Compound  System  Theory  Magnetic moment per atom [μB per atom]
Ga2V2Nb  film, in (001) orientation,, ~10 Å thick ({110} of the parent tetragonal lattice)  DFT-PBEsol  0.23